Simulation summary

Q: What does GGA-PBEsol give for interstitial N at the WSi2(110)/TaN(0001) coincidence interface (tetragonal WSi2, Ta-terminated WC-type TaN) (interfacial solute density of one atom per 0.71 nm², 4:9 surface cells in coincidence at 0.2°, TaN side strained by 3.1% and 2.3%) (remark: the same calculation in r2SCAN missed its lab check; an idealized interface, with no sites tried inside the TaN; the conductor would break within itself first)?
A: The Rice-Wang change in the work of separation per solute atom (negative if embrittling) (solute on the TaN fracture surface) is -1.41 eV.

Task: estimate the RPBE result for Cl substituting for Co at the coincidence interface of Si-terminated CoSi2(111) with Ru(0001) (one impurity atom per 0.86 nm², near-coincidence match of 7:13 surface cells, in-plane rotation 5.2°, misfit accommodated by straining the ruthenium 2% and 2%) (remark: the same calculation in r2SCAN missed its lab check; an idealized interface, with no sites tried inside the Ru; the conductor would break within itself first).
Answer: Rice-Wang change in the work of separation per solute atom (negative if embrittling) (solute on the CoSi2 fracture surface) -2.78 eV

Task: estimate the r²SCAN result for interstitial F at the metastable form of the Σ5 (310)[001] symmetric tilt grain boundary in θ-CuAl2 (1 solute atom per 0.91 nm²) (remark: not checked against measurements).
Answer: Rice-Wang change in the work of separation per solute atom (negative if embrittling) (solute at its most stable site on either fracture surface) -0.75 eV, change in the work of separation per area (solute at its most stable site on either fracture surface) -0.13 J/m² and free-surface segregation energy from an interstitial site in bulk CuAl2 (negative if bound) (solute at its most stable site on either fracture surface) -1.53 eV

Task: estimate the GGA-PBEsol result for zirconium at the coincidence interface joining Cu(111) to bcc Ta(110) (one impurity atom per 0.78 nm², near-coincidence match of 14:10 surface cells, in-plane rotation 10.2°, misfit accommodated by straining the tantalum 3.1% and -2.7%) (remark: the same calculation in r2SCAN missed its lab check; an idealized interface, with no sites tried inside the Ta; the conductor would break within itself first).
Answer: Rice-Wang change in the work of separation per solute atom (negative if embrittling) (solute on the Ta fracture surface) 0.77 eV

Q: What does RPBE give for S substituting for Si at the metastable form of the coincidence interface of C54 TiSi2(001) with N-terminated TiN(111) (one solute atom per 1.38 nm², matched at 7:19 surface cells, rotated by 4.2°, TiN strained by -3.1% and -3.6%, with a the shortest axis and c the longest) (remark: the same calculation in r2SCAN missed its lab check; an idealized interface, with no sites tried inside the TiN; the clean interface may be only metastable; the host has moments that may be an artifact; the conductor would break within itself first; the fracture surfaces are metastable)?
A: The Rice-Wang change in the work of separation per solute atom (negative if embrittling) (solute on the TiSi2 fracture surface) is -2.17 eV.

Q: What does RPBE give for Mo substituting for Ni at the Σ3 (112)[1-10] symmetric tilt grain boundary in CsCl-type NiAl (one solute atom per 0.80 nm²) (remark: not checked against measurements)?
A: The Rice-Wang change in the work of separation per solute atom (negative if embrittling) (solute at its most stable site on either fracture surface) is 0.19 eV.

Task: estimate the RPBE result for interstitial B at the Σ3 (112)[1-10] symmetric tilt grain boundary in L12 Al3Sc (one solute atom per 1.64 nm²) (remark: not checked against measurements; the cut leaves faces that lie above the crystal's plain ones).
Answer: Rice-Wang change in the work of separation per solute atom (negative if embrittling) (solute at its most stable site on either fracture surface) -0.45 eV

Q: What does r²SCAN give for chlorine substituted for silicon at the (011) twin boundary in C54-structured TiSi2 (1.13 nm² of boundary area per solute atom, cell axes in order of increasing length a, b, c) (remark: not checked against measurements; the fracture surfaces are metastable)?
A: The Rice-Wang change in the work of separation per solute atom (negative if embrittling) (solute at its most stable site on either fracture surface) is -3.96 eV, the change in the work of separation per area (solute at its most stable site on either fracture surface) is -0.56 J/m² and the free-surface segregation energy from a substitutional site in bulk TiSi2 (negative if bound) (solute at its most stable site on either fracture surface) is -4.06 eV.

Task: estimate the GGA-PBEsol result for zirconium impurity at the CSL Σ5 (310)[001] symmetric tilt boundary in fcc copper (1 solute atom per 0.81 nm²) (remark: only its sign in r2SCAN was checked against measurements).
Answer: Rice-Wang change in the work of separation per solute atom (negative if embrittling) (solute at its most stable site on either fracture surface) 1.16 eV

Task: estimate the RPBE result for boron impurity at the CSL Σ5 (310)[001] symmetric tilt boundary in fcc rhodium (1 solute atom per 0.91 nm²) (remark: only its sign in r2SCAN was checked against measurements).
Answer: Rice-Wang change in the work of separation per solute atom (negative if embrittling) (solute at its most stable site on either fracture surface) 0.03 eV

Q: What does r²SCAN give for fcc Al Σ3(111)[1-10] symmetrical tilt grain boundary with Cu solute (1 solute atom per 0.83 nm²) (remark: only its sign was checked against measurements)?
A: The Rice-Wang change in the work of separation per solute atom (negative if embrittling) (solute left where the cleavage finds it) is 0.13 eV and the change in the work of separation per area (solute left where the cleavage finds it) is 0.03 J/m².

Task: estimate the GGA-PBEsol result for Si segregant at the Ta-terminated Ir(111)/WC-type TaN(0001) coincidence interface (interfacial solute density of one atom per 1.02 nm², 16:13 surface cells in coincidence at 13.9°, TaN side strained by 2.7% and 2.7%) (remark: the same calculation in r2SCAN missed its lab check; an idealized interface, with no sites tried inside the TaN; the conductor would break within itself first).
Answer: Rice-Wang change in the work of separation per solute atom (negative if embrittling) (solute on the TaN fracture surface) -0.05 eV

Task: estimate the RPBE result for Cl at the Σ11 (113) symmetric tilt grain boundary about [1-10] in bcc Mo (1 solute atom per 0.99 nm²) (remark: only its sign in r2SCAN was checked against measurements).
Answer: Rice-Wang change in the work of separation per solute atom (negative if embrittling) (solute at its most stable site on either fracture surface) -4.14 eV

Task: estimate the r²SCAN result for interstitial H at the coincidence interface of B20 CoSi(001) with bcc Ta(110) (one solute atom per 1.15 nm², matched at 6:15 surface cells, rotated by 1°, Ta strained by 2.7% and -3.2%) (remark: this method missed its lab check; an idealized interface, with no sites tried inside the Ta; the host has moments that may be an artifact; the interface was relaxed in a higher electronic state; the conductor would break within itself first).
Answer: Rice-Wang change in the work of separation per solute atom (negative if embrittling) (solute on the CoSi fracture surface) 0.08 eV and change in the work of separation per area (solute on the CoSi fracture surface) 0.01 J/m²

Q: What does GGA-PBEsol give for Ta at the coincidence interface of Cu(111) with N-terminated TiN(111) (one solute atom per 0.66 nm², matched at 4:3 surface cells, rotated by 30°, TiN strained by -2.4% and -2.4%) (remark: the same calculation in r2SCAN missed its lab check; an idealized interface, with no sites tried inside the TiN; the two sides sheared, so it depends on the coverage)?
A: The Rice-Wang change in the work of separation per solute atom (negative if embrittling) (solute on the Cu fracture surface) is 2.67 eV.

Task: estimate the r²SCAN result for N at the Σ5 (210)[001] symmetric tilt grain boundary in fcc Ir (one solute atom per 0.83 nm²) (remark: only its sign was checked against measurements; the fracture surfaces are metastable).
Answer: Rice-Wang change in the work of separation per solute atom (negative if embrittling) (solute at its most stable site on either fracture surface) -2.19 eV and change in the work of separation per area (solute at its most stable site on either fracture surface) -0.42 J/m²